Calculated properties

- PbNa<sub>2</sub>GeSe<sub>4</sub> [Cm], neutral Pb-on-Se antisite defect (PbSe) (site 2 of 3), 32-atom cell, from the pure elements: PBEsol+D3(BJ) (remark: doubtful: it includes the strain energy of another functional's geometry) formation energy 2.1 eV
- Mg5Rh6Sn [C2/m], neutral Rh vacancy (next to 6 Mg and 2 Sn), 36-atom cell, from the pure elements: r2SCAN formation energy 1.2 eV
- Ti<sub>8</sub>C<sub>3</sub>N<sub>4</sub> [C2/m], neutral vacant N site (VN) (site 2 of 3), 30-atom cell, from the pure elements: HSE06 (remark: doubtful: it includes the strain energy of another functional's geometry) formation energy 5.1 eV
- ZnRhIrTa [I-4m2], neutral Ta-on-Zn antisite defect (TaZn), 32-atom cell, from the pure elements: PBEsol formation energy 0.7 eV